* interstitial oxygen near the interface between amorphous Al₂O₃ and the underlying amorphous InGaZnO₄, 2.3 Å into the amorphous InGaZnO4 from interface 1, bonded to 2 O at charge +2, bonded to 2 Ga + 1 Zn at charge -2: HSE (remark: one site in one model; this method missed its lab check) one third of the trace of the 17O hyperfine tensor A, atom with the most spin, charge state +1 -54.7 MHz